Simulation summary

Formula, Space group, Case, Functional, Remark, Result
H interstitial in amorphous In-Ga-O (In:Ga = 3:1), -, "in charge state +1, bonded as H–O(Ga)(In)2 with O–Ga 1.94 Å and O–In 2.29, 2.35 Å, next O 2.44 Å from H", r2SCAN, a learned potential made the glass; this method's wavenumbers just missed their lab check, harmonic O-H stretch wavenumber 3571 cm-1; O-H bond length 0.978 Å; Bader charge of H 0.61 e
initially unpassivated molybdenum (110) surface with nitrogen adsorbed to an areal density of 10.7 atoms/nm², -, "reaction 1/2 N2(g) → N(surface), 0.84 nm² supercell", RPBE//r2SCAN+rVV10, "r2SCAN+rVV10 missed its lab check; a rebuilt layer, which a real surface needn't reach", mean reaction energy (from zero up to this coverage) -1.02 eV; mean reaction energy (from 7.2 per nm² up to this coverage) -0.43 eV
"OH-terminated α-quartz SiO2(0001) (geminal silanols, 9.7 OH/nm²)", -, "etch step (*O)2SiF2 + Cl2(g) → (*O)SiClF2 + *OCl (Cl2 breaking the Si-O back bond), cell area 1.44 nm²", HSE06-D3(BJ)//r2SCAN+rVV10 with a CCSD(T) cluster correction, "not checked against measurements; a ligand bridges two atoms, which the equation doesn't show", reaction energy (from the separated reactants to the product) 2.39 eV
Mg-Ti co-doped wurtzite AlN with 16.7% Mg and 16.7% Ti on the cation sites, -, "single-domain (0001) epitaxial film, +1% biaxial strain, alloy modeled by one Al32Mg8Ti8N48 SQS", PBEsol, the same calculation in r2SCAN+rVV10 missed its lab check, "piezoelectric constant d33,f of a clamped film (along its normal) 11.53 pm/V"
distorted cubic TaN(100) without adsorbates, -, "F atom (bonded to Mo; 2.1 Å above the adsorbate-free surface's top heavy atom) of intact adsorbed MoF6, areal coverage of 0.65 per square nanometer", RPBE ΔSCF on r2SCAN+rVV10 geometries, "its lab check passed, but had no case like this; the thin slab distorts; the surface is metastable, as it has a lower form; the slab is probably too thin, so it may be 0.4 eV off; at best metastable, as a reacted form is lower", "core-level F 1s binding energy (from the Fermi level, calibrated to one measured line) 683.42 eV"
gas-phase ion-pair formation e⁻ + ZnCl(OtBu) → ZnCl⁻ + OtBu⁺ (rearranged) + e⁻, -, -, ωB97M-V//ωB97X-D3(BJ), not checked against measurements, thermochemical threshold energy at 0 K 7.29 eV
dissociation of BCl(NH2) into B(NH2) and Cl in the gas phase, -, -, B2GP-PLYP-D3(BJ)//ωB97X-D3(BJ), not checked against measurements, bond dissociation energy at 0 K 3.77 eV
Hf2Si, #140, Hf-rich by 0.2 at.%, RPBE + dilute-defect thermodynamics, the same calculation in r2SCAN missed its lab check on diffusion in compounds, "effective activation energy at 300 °C of diffusion by the Hf vacancy, formation plus migration (along c) 6.41 eV; effective activation energy at 300 °C of diffusion by the Si vacancy, formation plus migration (along c) 1.86 eV; effective activation energy at 300 °C of diffusion by the Hf antisite-vacancy pair, formation plus migration (along c) 2.31 eV; effective activation energy at 300 °C of diffusion by the Si antisite-vacancy pair, formation plus migration (along c) 11.39 eV; effective activation energy at 300 °C of diffusion by the divacancy, formation plus migration (along c) 5.38 eV; effective activation energy at 300 °C of diffusion by the Si interstitial, formation plus migration (along c) 6.88 eV"
"O2 adsorbed on diamond(100)-(2×1), with one H on each dimer atom", -, "coverage 0.99 per nm², intact", r2SCAN+rVV10, -, net Bader charge on the adsorbate -0.02 e; vacuum level shift on adsorption 0.02 eV; magnitude of the adsorbate's Hirshfeld spin moment 1.98 μB
bond scission in SiClCH3* to give CH3* and SiCl* on ZrSi2(021) with Si termination (axis convention c < a < b), -, -, r2SCAN+rVV10//rev-vdW-DF2, the same calculation in rev-vdW-DF2 missed its lab check, activation barrier from the adsorbed reactant 1.46 eV
gaseous MoH4, -, name: molybdenum tetrahydride, binary-encounter-Bethe (BEB) theory on Hartree-Fock orbitals with an ωB97M-V threshold, not checked against measurements; Hartree-Fock's electronic state may differ from DFT's, total electron-impact ionization cross section at 70 eV 7.14 Å²; total electron-impact ionization cross section at 100 eV 6.80 Å²; total electron-impact ionization cross section at 200 eV 5.28 Å²; total electron-impact ionization cross section at 500 eV 3.07 Å²; total electron-impact ionization cross section at 1000 eV 1.85 Å²
TaC, Fm-3m, "randomly placed Cl atoms on C sites, 5.8 per 100 lattice sites, or 12% of the C sites", LDA on PBEsol geometries, -, density of states at the Fermi level 0.34 states/(eV atom)
gas-phase reaction InCp → In + Cp, -, -, PBE0-D3(BJ), not checked against measurements; spin-orbit coupling is treated only roughly, bond dissociation enthalpy at 298 K 304.6 kJ/mol; reaction entropy at 298 K and 1 bar 148 J/(mol K)
Ru at the coincidence interface of Cu(111) with Al-terminated α-Al2O3(0001), -, "one solute atom per 0.72 nm², matched at 13:4 surface cells, rotated by 13.9°, Al2O3 strained by -4.2% and -4.2%", RPBE, "the same calculation in r2SCAN missed its lab check; an idealized interface, with no sites tried inside the Al2O3; the cell's two interfaces act on each other across the thin layer; the fracture surfaces are metastable", Rice-Wang change in the work of separation per solute atom (negative if embrittling) (solute on the Cu fracture surface) -0.11 eV
ZB GaAs, -, "silicon-hydrogen pair (Si_As–H_i), charge 0, atom: As with 4 Ga at 2.41 to 2.47 Å, 3.2 Å from the defect", r2SCAN ΔSCF, such values missed their lab check; one k-point can split like atoms by about 0.3 eV, core-level As 3d binding-energy shift (relative to the perfect crystal) 0.13 eV; initial-state part of the As 3d shift (relative to the perfect crystal) 0.13 eV; final-state (screening) part of the As 3d shift (relative to the perfect crystal) 0.00 eV
"hydroxylated monoclinic HfO2(-111), with 2.3 terminal OH and 2.3 bridging OH per nm²", -, "C atom (bonded to 3 H and N; one of 6 alike) of intact adsorbed SiH(NMe2)3, coverage 0.76 per nm²", HSE06 ΔSCF on r2SCAN+rVV10 geometries, "its lab check passed, but had no case like this", "core-level C 1s binding energy (from the vacuum level of the adsorbate-free surface, calibrated to one measured line) 290.54 eV"